Calculated properties

Crystal, Space group, Functional, Remark, Result
V2Sn2CGe3, Pmm2, GGA-PBEsol, -, lowest zone-center optical phonon frequency (negative if imaginary) -122.5 cm⁻¹
K2Na2SnO4, C2/m, r²SCAN, without LO-TO splitting, highest-frequency Γ mode without LO–TO splitting 526 cm⁻¹